{"formula": "layered hexagonal (held flat) AlN with Ca on 8.33% of the cation sites and Ti on 8.33% of the cation sites", "case": "clamped to the wurtzite phase's (0001) plane at +3% biaxial strain, one quasi-random Al40Ca4Ti4N48 cell", "xc": "DFT-PBEsol", "remark": "not checked against measurements", "a-axis lattice parameter [Å]": 3.283, "cell parameter c [Å]": 4.327}
{"formula": "initially bare Cu2O(111) surface at HCl coverage of 4.8 nm⁻²", "case": "1.24 nm² cell", "xc": "rev-vdW-DF2//r2SCAN+rVV10", "remark": "a rebuilt layer, which a real surface needn't reach", "ΔE_vac vs. the unmodified surface (referenced to the potential deep in the slab) [eV]": 0.76}
{"formula": "bare rutile GeO2(110)", "case": "etch step CF3I(g) → CF3 (on 1 O) + I (on 1 Ge) (CF3I breaking its C-I bond), 1.07 nm² cell", "xc": "r2SCAN+rVV10", "remark": "sensitive to the slab's thickness", "iodine–carbon separation in the transition state for the bond that breaks [Å]": 3.04}
{"formula": "amorphous InZnO_x (In/Zn = 5/1)", "case": "Zn atom (bonded to 5 O; 3.16 Å from the defect) at an O vacancy holding one H (charge +1; as H on metal; the missing O was bonded to 2 In and 1 Zn; nearest metals Zn at 1.9 Å, In at 2.2 Å, In at 2.5 Å, Zn at 3.2 Å and In at 3.2 Å)", "xc": "DFT (r2SCAN)", "remark": "such values missed their lab check; a learned potential made the glass", "nuclear quadrupole coupling constant C_Q of ⁶⁷Zn [MHz]": -12.4, "η (EFG)": 0.51}
{"formula": "monoclinic HfO2", "sg": "P21/c", "case": "Lu on Hf's site next to Ta on Hf's site, charge -1, spin 1/2, about C1 symmetry, nucleus: Ta with 7 O at 2.00 to 2.24 Å, part of the defect and with the most spin", "xc": "hybrid DFT (HSE06)", "integrated spin magnetization in the atom's Voronoi volume [electrons]": 0.682, "net s-electron spin within the atom's projector augmented-wave sphere [electrons]": 0.080, "atomic p spin population ρ_p (PAW sphere) [electrons]": 0.001, "atomic d spin population ρ_d (PAW sphere) [electrons]": 0.676, "f-projected spin magnetization within the atom's PAW sphere [electrons]": 0.001}
{"formula": "otherwise hydrogen-terminated Si(110) surface", "case": "reaction F* + H* → HF(g) (recombinative desorption) at two top atoms that face each other across a trough (Si-F and Ge-H), 1.25 nm² cell", "xc": "RPBE//r2SCAN+rVV10", "remark": "r2SCAN+rVV10 missed its lab check on barriers; the saddle may be that of another motion", "activation energy [eV]": 2.58, "reverse barrier height with respect to the products in their adsorbed state [eV]": 0.01, "maximum uphill energy along the full pathway through desorption, from any state to any later one [eV]": 2.58}
{"formula": "gaseous MoH2Cl2", "xc": "PBE0-D3(BJ)//ωB97X-D3(BJ)", "remark": "the singlet is spin-contaminated, so the true gap may be twice this", "energy of the singlet state with respect to the triplet state [kJ/mol]": 35.4}
{"formula": "Pca2₁ HfO2 with 6.25% La on cation sites, compensated by vacancies on 1.56% of O sites", "case": "(111) film at +3% biaxial strain, one quasi-random Hf30La2O63 cell, lowest unconstrained path found for polarization reversal in 32 formula units", "xc": "r2SCAN+rVV10", "remark": "not checked against measurements; its saddle is one of uniform reversal", "barrier height for polarization switching [meV per formula unit]": 36.8}